r2SCAN+rVV10 on rescaled PBEsol geometries gives the close-packed step with a square microfacet (A-step) on the Ti termination of the (111) surface of titanium nitride (TiN) (Fm$\bar{3}$m) (unreconstructed, one layer high) (remark: this method missed its lab check; a single point with large forces left, so relaxing it would change the energy; run without spin, though a magnetic state lies lower; the unreconstructed terrace may be unstable against steps) a formation energy per unit step length extrapolated to the non-interacting step limit from terrace widths between 4.3 and 12.0 Å of -333.4 meV/Å.